First-principles data

rev-vdW-DF2 run on vanadium diselenide (VSe2) [C2/m] finished: calculated band-gap energy = 0.00 eV
HSE06 run on Al4 In1 N2 P3 [Cm] finished: calculated band-gap energy = 0.52 eV